Simulation summary

| Compound | Symmetry | Functional | Result |
|---|---|---|---|
| cesium mercury antimonide (CsHgSb) | Pbca, #61 | r2SCAN | computed E$_g$ (direct) 0.51 eV |
| vanadium monoxide | Cmcm, #63 | HSE06 | computed E$_g$ (direct) 3.37 eV |
| bismuth magnesium gallium sulfide (BiMgGaS$_4$) | P4/nnc, #126 | HSE06 | computed E$_g$ (direct) 2.27 eV |
| BONH2 | P21/c | HSE06+D3 | computed E$_g$ (direct) 6.39 eV; D$_{calc}$ 1.70 g/cm3 |